Computed values

With DFT-LDA, we obtain for Ba6Ge4In3Zn in No. 5 (remark: doubtful: it includes the strain energy of another functional's geometry) a mixing energy relative to Ba3Zn2Ge2 and Ba3In2Ge2 in the Immm structure of 3.890 meV per atom.